DFT results

- N_O defect in a-In-Ga-Zn-O with a cation ratio of In:Ga:Zn = 1:4:1, O site originally coordinated by three Ga at 1.82, 2.03 and 2.18 Å and one In at 2.34 Å: DD-PBE0 (remark: a learned potential made the glass; not checked against measurements, and a related check on crystals missed; a single hole may be bound too weakly; one site in one model) donor level (1+/0) below Ec 1.96 eV, acceptor level (0/1−) below Ec 1.97 eV, donor level (1+/0) above Ev 2.32 eV, acceptor level (0/1−) above Ev 2.31 eV
- elementary step (CH₃)₃CN* → CH₃C(CH₂)(CH₃)N* + H* on β-Mo₂N(001) (Mo/N termination): RPBE//rev-vdW-DF2 (remark: not checked against measurements) energy change of the surface reaction, each species adsorbed on its own 0.13 eV
- indium gallium oxide (amorphous, 3 In per 1 Ga), O vacancy (charge +1; the missing O was bonded to 2 In and 2 Ga; nearest metals Ga at 1.8 Å, Ga at 2.2 Å, In at 2.5 Å, In at 2.6 Å and In at 3.6 Å): HSE (remark: not checked against measurements; a learned potential made the glass; it may ionize in a larger cell) energy relative to the average of the two neighboring charge states (positive if this form is never stable) 0.61 eV
- 2H-MoS₂ (P63/mmc) substitutionally doped with tantalum to 3.7×10²⁰ cm⁻³ (2% of the molybdenum sites), non-SOC calculation, bulk layered phase, ordered array of charge-neutral dopants, undoped lattice constants from r2SCAN+rVV10: LAK on r2SCAN+rVV10 geometries (remark: the same calculation in HSE06 missed its lab check) computed Δ(EC − EV) of the pristine host with the same density p of jellium-compensated holes 0.002 eV, m*h,opt of the undoped host at matched carrier density with jellium compensation 0.781 m0, unscreened plasma energy of the undoped host at the same hole concentration with a jellium background 0.807 eV
- the aqueous oxidation of the Si-Ge bond of Si(GeH3)F2-GeH3 (a cluster model of SiGe) by H2O2, 3 further explicit waters, etchant at 1 mol/L, multistep oxidation: B3LYP-D4/C-PCM (remark: this method missed its lab check; ωB97M-V's barriers for Ge and SiGe are far above those from measured etch rates) free energy difference at 25 °C between the two points that fix the ωB97M-V barrier (upper minus lower) 64.1 kJ mol⁻¹
- InGaZnO₄ in P2/m, Zn–Zn complex (Zn_Ga–Zn_Ga), Ga and Zn ordered in rows, charge -1, spin 1/2, about Cs symmetry, nucleus: In with 6 O at 2.16 to 2.21 Å, 3.28 Å from the atom with the most spin: HSE (remark: the isotropic part lacks core polarization) smallest-magnitude principal value of the ¹¹⁵In hyperfine tensor -13.1 MHz, principal ¹¹⁵In hyperfine coupling constant of intermediate magnitude -13.1 MHz, largest-magnitude principal component of the indium-115 hyperfine interaction -13.3 MHz
- NH₃/AlN(0001) with OH and H₂O on the top-layer Al atoms in a 3:1 ratio, coverage 1.00 per nm², reacted: NH4 (with H from the surface, unbound): rev-vdW-DF2//r2SCAN+rVV10 (remark: not checked against measurements; the slab has an unscreened polarization field; the surface is metastable, as it has a lower form; other products may be lower) reaction energy for chemisorption from the gas, with reaction at the surface (negative = exothermic) -0.82 eV
- the aqueous cleavage of the Si-N bond of Si(NH2)(OH)2-NH2 (a cluster model of silicon nitride) by water, 3 further explicit waters, in pure water, associative path: PBE0-D3(BJ)/SMD//B3LYP-D4 (remark: this method missed its lab check; in ωB97M-V/SMD it lies below a neighboring minimum, so is no barrier from that side) ΔG(TS3, 2 H transfers) vs. separated reactants at 25 °C 42.5 kJ mol⁻¹
- Si(100)-(2×1), with one H on each dimer atom, band of the symmetric C-H stretch of CH3 bonded to N (4 modes per cell) at the reacting site after the step Si-H* + HfCp(NMe2)3 → Si-Hf(C5H5)(NMe2)2* + HNMe2, 1.2 nm² cell: GGA-PBEsol (remark: the product may have lower forms) intensity-weighted band center in the harmonic approximation 2865 cm⁻¹
- indium zinc oxide (amorphous, 1 In per 5 Zn), metal with a share of the trapped electrons at an O vacancy (charge 0): LAK on r2SCAN geometries (remark: such values missed their lab check; a learned potential made the glass; some sites may ionize in a larger cell) ⁶⁷Zn QCC magnitude (C_Q), avg. of 9 sites where the metal is Zn 17.8 MHz, unsigned ⁶⁷Zn QCC (C_Q), min. over 9 Zn sites 9.7 MHz, 9-site maximum of the magnitude of C_Q = eQV_zz/h for Zn-67 where the atom in question is Zn 42.2 MHz, variability (1 SD) in the magnitude of the ⁶⁷Zn QCC (C_Q) across 9 Zn-occupied sites 9.7 MHz
- gas-phase reaction ZnMe(OAc) → ZnMe + OAc: a collision-limit estimate on PBE0-D3(BJ) (remark: not checked against measurements) log10 of the upper limit to the high-pressure-limit rate constant (s⁻¹) at 200 °C -28.2, log10 of the upper limit to the high-pressure-limit rate constant (s⁻¹) at 300 °C -20.1, log10 of the upper limit to the high-pressure-limit rate constant (s⁻¹) at 400 °C -14.4
- unimolecular decomposition of ScOBr(g) to ScO(g) and Br(g): CCSD(T)//ωB97X-D3(BJ) (remark: not checked against measurements; some of this molecule's thresholds have a large triples correction) ΔE_diss(0 K) 4.14 eV
- bare amorphous HfO2, etch step *Hf + *OH + HCl(g) → *Hf-Cl + H2O(g) (HCl turning OH into H2O; once the site has reacted with 1 HCl), 1.19 nm² cell: HSE06-D3(BJ)//r2SCAN+rVV10 (remark: not checked against measurements; a barrierless path may exist; one patch of a glass that a learned potential made) barrier height measured from the adsorbed state 0.44 eV, apparent activation barrier relative to the separated reactants -0.04 eV, Ea,rev (from the adsorbed products) 0.24 eV, overall energy barrier, desorption included (largest energy rise from any state to any later state) 0.55 eV
- gas-phase dissociative ionization e⁻ + Zr(tBu)Cl3 → ZrCl3 + tBu⁺ + 2 e⁻: r2SCAN-D4//ωB97X-D3(BJ) (remark: not checked against measurements) minimum energy thermochemically required for the reaction at 0 K 9.21 eV
- bare Pt(111), one impact of a neutral 14.3 eV Xe atom, incident at 45° from the normal, on a line that passes 1.53 Å from Pt at the top and 1.54 Å from Pt at the top, slab at 0 K: r2SCAN molecular dynamics (remark: not checked against measurements; one trajectory, not a mean) reflected Xe kinetic energy 8.48 eV, scattered Xe energy normalized to its incident energy 59.3 %, Xe reflection angle (from the surface normal) 57 deg, angle between the incoming and outgoing velocity vectors of the reflected xenon 79 deg
- isolated neutral In–Cs atom pair, lowest electronic state identified: scalar-relativistic r2SCAN highest occupied orbital eigenvalue εH at 0.35 Å -2.27 eV, highest occupied orbital eigenvalue εH at 0.4 Å -2.72 eV, highest occupied orbital eigenvalue εH at 0.45 Å -5.36 eV, highest occupied orbital eigenvalue εH at 0.5 Å -6.43 eV, highest occupied orbital eigenvalue εH at 0.6 Å -4.60 eV, highest occupied orbital eigenvalue εH at 0.7 Å -3.82 eV
- Ti2AlC in P63/mmc, Si migration by the vacancy mechanism, on Al's site, paired with a vacancy of Al: PBEsol on r2SCAN geometries (remark: the same calculation in r2SCAN missed its lab check) Q at fixed vacancy concentration 0.81 eV
- beta-Ga₂O₃ in C2/m, Ni atom occupying a Ga lattice site, octahedral Ga site, charge -1, 2 unpaired electrons, no free-carrier scattering, 1e20 defects/cm³, averaged over directions: PBEsol (partly with r2SCAN force constants) + T-matrix and Boltzmann transport (remark: the same calculation in r2SCAN missed its lab check on dopants that give free carriers; the defect's scattering is probably a little low; leaves out scattering by the defect's spin or reorientation; probably a little high, from the phonon mesh) lattice thermal conductivity reduction at 300 K 3.1 %, excess thermal resistivity at 300 K 1.9 m K/kW
- (001)-oriented polar orthorhombic Hf₀.₅Zr₀.₅O₂ (space group Pca2_1) between short-circuited (110)-oriented molybdenum electrodes, 8 cation planes thick, ordered alloy, bcc Mo strained to fit the film, abrupt single-domain model, polarization counted from cubic fluorite, with 1 O added for each outermost cation at its top interface, polarized away from the top interface: PBEsol on r2SCAN+rVV10 geometries (remark: not checked against measurements) n-type Schottky barrier shift at the top interface with respect to the stoichiometric case 0.24 eV
- substrate-free alpha-Al₂O₃ film (R3̄c corundum) with (101̄0) orientation and 12 layers of cations, hkl for a 4.8 × 4.8 × 13.0 Å cell, ε_biax = +2%, bare: r2SCAN+rVV10 (remark: not checked against measurements) surface energy σ (mean of both faces, relative to the equally strained crystal) 2.57 J/m2, energy relative to the bulk α (corundum, R-3c) phase without strain 456.0 meV per cation, energy of the equally strained crystal that it was cut from relative to the bulk α (corundum, R-3c) phase without strain 28.1 meV per cation, absolute difference in E_vac between the top and bottom surfaces 0.00 eV
- Mg at the coincidence interface of Cu(111) with Ta-terminated WC-type TaN(0001), one solute atom per 0.66 nm², matched at 4:3 surface cells, rotated by 30°, TaN strained by -0.6% and -0.6%: GGA-PBEsol (remark: not checked against measurements; an idealized interface, with no sites tried inside the TaN) impurity segregation energy from substitutional solution in bulk copper, energetically most favourable site (negative if bound) -0.03 eV
- β-Si₃N₄, Au atom occupying a Si lattice site, overall spin moment 1 μB when the defect charge is 0, 0 μB when it is -1: HSE06 + one-dimensional multiphonon theory (remark: the spin is unsure; from an extrapolated curve; near or past the s-wave limit, so it only shows fast capture; depends on where the coupling is taken; such values missed their lab check badly, and real capture can be far faster) hole trapping cross-section at 300 K, direct multiphonon mechanism, trap charge -1 before capture 1.2e-14 cm², hole trapping cross-section at 150 K, direct multiphonon mechanism, trap charge -1 before capture 1.6e-14 cm², hole trapping cross-section at 450 K, direct multiphonon mechanism, trap charge -1 before capture 1.3e-14 cm², Cp (300 K, direct multiphonon capture, defect charge q = -1 before capture) 1.4e-07 cm³/s, local Arrhenius activation energy of the cross-section for capturing a hole at charge -1, near 300 K 0.00 eV
- bare Rh(111), C atom (bonded to 3 H and C; one of 2 alike) of intact adsorbed AlMe2(OiPr), coverage 1.01 per nm²: RPBE ΔSCF on r2SCAN+rVV10 geometries (remark: its lab check passed, but had no case like this; partly dissociated, with a bond stretched by over 18%; at best metastable, as a reacted form is lower) C 1s binding energy (referenced to the Fermi level, calibrated to one measured line) 284.33 eV
- V_O near the Al₂O₃/GaN(0001) interface, 1.1 Å into the amorphous Al2O3 from interface 2, the N face, (000-1), of GaN against Al2O3, total charge +1, reaction: H in the O vacancy → the vacancy + H on a nearby anion: HSE06 + transition-state theory with a kT/h prefactor (remark: one path at one site in one model; not checked against measurements) log10 kf (kf in s⁻¹, ZPE-corrected) at 125 °C -13.4, log10 kf (kf in s⁻¹, ZPE-corrected) at 400 °C -2.4, log10 of the ZPE-corrected reverse rate constant in s⁻¹ at 125 °C 4.3, log10 of the ZPE-corrected reverse rate constant in s⁻¹ at 400 °C 8.1
- polar orthorhombic (Pca21) HfO2 with Gd on 6.25% of the cation sites and compensating vacancies on 1.56% of the O sites, (111) film at +2% biaxial strain, one quasi-random Hf30Gd2O63 cell: GGA-PBEsol (remark: not checked against measurements) εr^S (static, mean) 26.0, κ along the surface normal of the film (static, fixed strain) 24.2, mean optical dielectric constant 5.07, clamped static relative permittivity along a (long axis) 21.6, strain-clamped static dielectric constant εbb 27.7, static dielectric constant along the polar c axis at fixed strain 28.7
- dipolar dissociation (DD) channel e⁻ + CF₃SH → F⁻ + [CF₂SH]⁺ + e⁻ (gas phase), parent molecule: trifluoromethanethiol: r2SCAN-D4//ωB97X-D3(BJ) (remark: not checked against measurements) minimum energy thermochemically required for the reaction at 0 K 9.38 eV
- surface reaction SiCl₂I₂_ads → SiCl₂I_ads + I_ads on CoSi(100), Co/Si termination: rev-vdW-DF2 (remark: not checked against measurements; an adsorbed state has a lower form, perhaps behind a barrier) energy change of the surface reaction, each species adsorbed on its own -1.52 eV
- the aqueous cleavage of the Ge-O bond of GeH2(SiH3)-OH (a cluster model of SiGe) by HCl, 3 further explicit waters, etchant at 1 mol/L, its parts already together, associative path: ωB97M-V/SMD//B3LYP-D4 (remark: this method missed its lab check) gas-phase electronic contribution to ΔG‡ at 25 °C -24.4 kJ mol⁻¹, implicit solvation contribution to the free energy barrier at 25 °C -1.6 kJ mol⁻¹, ΔZPVE term in ΔG‡ (25 °C) 0.5 kJ mol⁻¹, thermal contribution to the activation enthalpy (excluding zero-point energy) at 25 °C 1.2 kJ mol⁻¹, entropic contribution (−TΔS‡) to the Gibbs free energy of activation at 25 °C 48.0 kJ mol⁻¹
- gas-phase ion-pair formation e⁻ + c-C4F8O → C4F7O⁺ (SMILES F[C]1OC(F)(F)C(F)(F)C1(F)F) + F⁻ + e⁻, parent molecule: octafluorotetrahydrofuran: r2SCAN-D4//ωB97X-D3(BJ) (remark: not checked against measurements) minimum energy thermochemically required for the reaction at 0 K 10.03 eV
- SiCl₃I(ads) → SiCl₂I(ads) + Cl(ads) on Si-terminated Mo₃Si(110): harmonic transition-state theory on r2SCAN+rVV10//rev-vdW-DF2 (remark: the same calculation in rev-vdW-DF2 missed its lab check on barriers; an adsorbed state has a lower form, perhaps behind a barrier; DFT didn't follow the whole path) base-10 logarithm of the forward reaction rate constant in s⁻¹ at 200 °C 10.5, base-10 logarithm of the forward reaction rate constant in s⁻¹ at 300 °C 10.8, base-10 logarithm of the forward reaction rate constant in s⁻¹ at 400 °C 11.1
- C(CH₂CH₃)CH₂CH₂CHCH ring adsorbed on Ru(0001): r2SCAN+rVV10//rev-vdW-DF2 (remark: the same calculation in rev-vdW-DF2 missed its lab check) E_f (vs. CH₄(g), H₂(g)) 4.89 eV
- Cu in Fm3̄m, atomic hydrogen adsorbed on the (111) surface, unreconstructed stepped (332) surface, 11.7 Å wide terraces, close-packed B steps with triangular microfacets, H adsorbed in hcp hollows at the terrace center every 7.6 Å parallel to the step, each bound to 3 terrace Cu: GGA-PBEsol (remark: not checked against measurements; sensitive to the k-mesh) relative energy ΔE with respect to the most favorable terrace site 0.00 eV